Calculated properties

orthorhombic Lu2MgO4 in Cmcm was studied in DFT-r2SCAN, where its magnetic moment equals 0.00 μB per atom.
monoclinic Bi3O5 in C2/m was studied in DFT-r2SCAN, where its magnetic moment equals 0.00 μB per atom.
Within r2SCAN+rVV10, rhombohedral Bi2Ge3Te6 in R3m is found to have a magnetic moment of 0.00 μB per atom.
orthorhombic Y2Ni5Cu5 in Pmmm was studied in DFT-r2SCAN, where its magnetic moment equals 0.00 μB per atom.